DFT results

Li3TaNb2Co3Al3 (Cc) was studied in CAM-B3LYP, where its volume equals 13.1 Å³ per atom.
Cs4KCuO2Se (P4/mmm) was studied in DFT-r2SCAN, where its lattice constant a equals 5.945 Å and its lattice constant c equals 8.764 Å.
Within DFT-r2SCAN, the (100) surface of Ta2Mo (C2/m) (16.0 Å film) is found to have a surface energy of 3.19 J/m².
Within r²SCAN+SOC, MoN (P31c) is found to have a density of states within about 0.4 eV of the Fermi level of 0.363 states/eV per atom.